First-principles data

With LDA, we obtain for the tantalum ruthenium nitride Ta2RuN (P-6m2) an electronic density of states near the Fermi level (within about 0.2 eV) of 0.876 states/eV per atom and an average vF of 3.010 10⁵ m/s.